DFT results

Pb3S2Se3Sn2 [R3m], (11-20) facet, slab thickness = 6.3 Å | HSE (remark: doubtful: the cells may differ in a second way, such as a distortion that only some of them made, so their differences needn't come from the stated change) | electron affinity χ 3.71 eV
BaCu4Se3 [Cmcm], Cl substituting for Se (6-fold site), 1 in 12 | HSE (remark: doubtful: it includes the strain energy of another functional's geometry) | substitution energy 0.69 eV
AgGeSc [P-62m] | r²SCAN | volume per atom 18.4 Å3/atom
AlAuCa [P4/nmm] | GGA-PBEsol | bulk modulus B0 65 GPa
Ag2SiTe3 [Cmc21] | r²SCAN | calculated lowest direct bandgap 0.906 eV
MgCdTe2 [Pmc21], Se substituting for Te (site 1 of 2), 6.25% Se | GW (G0W0@HSE06) | calculated largest gap near EF 2.735 eV | calculated energy gap between occupied and unoccupied states 2.735 eV
YAg6Al4 [P-6m2], neutral Ag interstitial, 33-atom cell, from the pure elements | LDA (remark: doubtful: it includes the strain energy of another functional's geometry) | formation enthalpy 0.90 eV
GaPd2Y2 [P4/mbm] | GGA-PBEsol | bulk modulus B0 96 GPa
Au2BaO2 [I4_1/amd], neutral interstitial H, 30 atoms per supercell, pure elements as reference | HSE | formation enthalpy 0.65 eV
AgMg2Ni [P4/mmm] | mBEEF | D(E) averaged from about 0.2 eV below to about 0.2 eV above EF 0.452 states/eV per atom | average electron speed at the Fermi level 6.480 10⁵ m/s
Mo2Ru3W [P-6m2], (11-20) facet, slab thickness = 6.9 Å | r²SCAN | electron work function 4.16 eV
Sr2Cu3ZnSn4 [C222], Bi substituting for Sn (site 1 of 3), 1 in 12 | r²SCAN | D(E) averaged from about 0.4 eV below to about 0.4 eV above EF 0.342 states/eV per atom